{"formula": "Fe4Pt3Pd2", "sg": "C2/m", "case": "(100) surface, 8.0 Å film", "xc": "PBEsol", "near-Fermi-level density of states (DOS, window half-width ≈ 0.2 eV) [states/eV per atom]": 1.043, "largest local spin magnetic moment μ_spin [Bohr magnetons]": 3.208}
{"formula": "CN2Zr8(001)", "sg": "C2/m", "case": "film thickness 4.9 Å", "xc": "PBEsol", "near-Fermi-level density of states (DOS, window half-width ≈ 0.2 eV) [states/eV per atom]": 1.125}
{"formula": "CuPt2Zn(11-20)", "sg": "R-3m", "case": "film thickness 4.1 Å", "xc": "PBEsol", "near-Fermi-level density of states (DOS, window half-width ≈ 0.2 eV) [states/eV per atom]": 0.966}
{"formula": "NbTi(110)", "sg": "I4/mmm", "case": "film thickness 8.2 Å", "xc": "PBEsol", "near-Fermi-level density of states (DOS, window half-width ≈ 0.2 eV) [states/eV per atom]": 1.412}
{"formula": "Hf3Si(110)", "sg": "I-4", "case": "film thickness 7.6 Å", "xc": "MS-PBEl", "near-Fermi-level density of states (DOS, window half-width ≈ 0.2 eV) [states/eV per atom]": 0.999}
{"formula": "PtRhScY(110)", "sg": "P4mm", "case": "film thickness 9.4 Å", "xc": "LDA", "remark": "doubtful", "near-Fermi-level density of states (DOS, window half-width ≈ 0.2 eV) [states/eV per atom]": 0.573}
{"formula": "Sc2Pd2Sn", "sg": "P4/mbm", "case": "(100) surface, 15.0 Å film", "xc": "HSE06", "near-Fermi-level density of states (DOS, window half-width ≈ 0.2 eV) [states/eV per atom]": 0.375}
{"formula": "Pt4Ru5(001)", "sg": "I4/mmm", "case": "film thickness 3.8 Å", "xc": "HSE06", "near-Fermi-level density of states (DOS, window half-width ≈ 0.2 eV) [states/eV per atom]": 0.874}
{"formula": "Mg3Rh2Zn4", "sg": "C2/m", "case": "(100) surface, 12.5 Å film", "xc": "BLYP", "near-Fermi-level density of states (DOS, window half-width ≈ 0.2 eV) [states/eV per atom]": 0.347}
{"formula": "CoSi", "sg": "Pnma", "case": "(100) surface, 10.6 Å film", "xc": "r2SCAN+rVV10", "near-Fermi-level density of states (DOS, window half-width ≈ 0.2 eV) [states/eV per atom]": 0.429, "spin polarization near EF [%]": -8.71, "largest local spin magnetic moment μ_spin [Bohr magnetons]": 1.346}
{"formula": "Sb3SnTe6", "sg": "Cm", "xc": "HISS", "near-Fermi-level density of states (DOS, window half-width ≈ 0.2 eV) [states/eV per atom]": 0.271}
{"formula": "GaPtZr4(101)", "sg": "P4/mcc", "case": "film thickness 4.2 Å", "xc": "r2SCAN", "near-Fermi-level density of states (DOS, window half-width ≈ 0.2 eV) [states/eV per atom]": 1.054}
{"formula": "GePd5(110)", "sg": "C2/m", "case": "film thickness 4.4 Å", "xc": "HSE06", "near-Fermi-level density of states (DOS, window half-width ≈ 0.2 eV) [states/eV per atom]": 0.412}
{"formula": "MoNiPdPt(110)", "sg": "P4mm", "case": "film thickness 3.8 Å", "xc": "r2SCAN+rVV10", "near-Fermi-level density of states (DOS, window half-width ≈ 0.2 eV) [states/eV per atom]": 1.236}
{"formula": "CaN3Ti2(010)", "sg": "Immm", "case": "film thickness 6.2 Å", "xc": "PBEsol", "near-Fermi-level density of states (DOS, window half-width ≈ 0.2 eV) [states/eV per atom]": 0.303}
{"formula": "Ca2ScO3", "sg": "Immm", "case": "(001) surface, 4.9 Å film", "xc": "PBEsol", "near-Fermi-level density of states (DOS, window half-width ≈ 0.2 eV) [states/eV per atom]": 0.406}
{"formula": "Ca3N3W(0001)", "sg": "P6_3/m", "case": "film thickness 5.0 Å", "xc": "r2SCAN", "near-Fermi-level density of states (DOS, window half-width ≈ 0.2 eV) [states/eV per atom]": 0.670}
{"formula": "Ni4Pd", "case": "slab cut parallel to the (110) plane, ~8 Å slab cut parallel to {210} of the cubic parent structure, with Fe occupying the outermost Ni sites", "xc": "HSEsol", "near-Fermi-level density of states (DOS, window half-width ≈ 0.2 eV) [states/eV per atom]": 0.223, "spin polarization near EF [%]": 2.76, "largest local spin magnetic moment μ_spin [Bohr magnetons]": 3.473}
{"formula": "AlLa2Pt(11-20)", "sg": "R3m", "case": "film thickness 6.8 Å", "xc": "r2SCAN+rVV10", "near-Fermi-level density of states (DOS, window half-width ≈ 0.2 eV) [states/eV per atom]": 0.978}
{"formula": "Sc5SiTe4(100)", "sg": "I4/m", "case": "film thickness 18.2 Å", "xc": "LDA", "near-Fermi-level density of states (DOS, window half-width ≈ 0.2 eV) [states/eV per atom]": 0.566}
{"formula": "GaNZr3(110)", "sg": "Cmcm", "case": "film thickness 6.4 Å", "xc": "HSE06", "near-Fermi-level density of states (DOS, window half-width ≈ 0.2 eV) [states/eV per atom]": 0.739}
{"formula": "AuIn2Pd", "sg": "Fm-3m", "xc": "rev-vdW-DF2", "near-Fermi-level density of states (DOS, window half-width ≈ 0.2 eV) [states/eV per atom]": 0.261, "avg. Fermi velocity vF [10⁵ m/s]": 10.74}
{"formula": "Pd4As", "sg": "P-421c", "xc": "WC", "near-Fermi-level density of states (DOS, window half-width ≈ 0.2 eV) [states/eV per atom]": 0.590}
{"formula": "Al3Co4Ta(100)", "sg": "I4/mmm", "case": "film thickness 10.2 Å", "xc": "r2SCAN+rVV10", "near-Fermi-level density of states (DOS, window half-width ≈ 0.2 eV) [states/eV per atom]": 0.415, "spin polarization near EF [%]": 23.02, "largest local spin magnetic moment μ_spin [Bohr magnetons]": 1.131}
{"formula": "CaMgCu", "sg": "P4/nmm", "case": "(100) surface, 16.9 Å film", "xc": "SG4", "near-Fermi-level density of states (DOS, window half-width ≈ 0.2 eV) [states/eV per atom]": 0.685}
{"formula": "In3S2Se2(010)", "sg": "C2/m", "case": "film thickness 5.8 Å", "xc": "r2SCAN", "near-Fermi-level density of states (DOS, window half-width ≈ 0.2 eV) [states/eV per atom]": 0.273}
{"formula": "Al5Cu2", "case": "slab cut parallel to the (101) plane, approximately 8 Å thick", "xc": "PBEsol", "remark": "doubtful", "near-Fermi-level density of states (DOS, window half-width ≈ 0.2 eV) [states/eV per atom]": 0.345}
{"formula": "NdCuAl3", "sg": "I4mm", "xc": "PBEsol+U+SOC", "near-Fermi-level density of states (DOS, window half-width ≈ 0.2 eV) [states/eV per atom]": 0.265, "largest local spin magnetic moment μ_spin [Bohr magnetons]": 2.833, "highest atom-resolved orbital moment mL in absolute value [Bohr magnetons]": 2.082}
{"formula": "InLa3Sn3(001)", "sg": "C2/m", "case": "film thickness 14.7 Å", "xc": "PBEsol", "near-Fermi-level density of states (DOS, window half-width ≈ 0.2 eV) [states/eV per atom]": 0.627}
{"formula": "Hf3N4Nb(11-20)", "sg": "R-3m", "case": "film thickness 6.3 Å", "xc": "HISS", "near-Fermi-level density of states (DOS, window half-width ≈ 0.2 eV) [states/eV per atom]": 0.286}
{"formula": "ScHfTe4", "sg": "P2/m", "case": "sheet, 3 layers", "xc": "rMS-RPBEl", "near-Fermi-level density of states (DOS, window half-width ≈ 0.2 eV) [states/eV per atom]": 0.346}
{"formula": "Sc3Cu3SiGe2", "sg": "P-62m", "case": "(10-10) surface, 11.1 Å film", "xc": "PBEsol", "near-Fermi-level density of states (DOS, window half-width ≈ 0.2 eV) [states/eV per atom]": 0.343}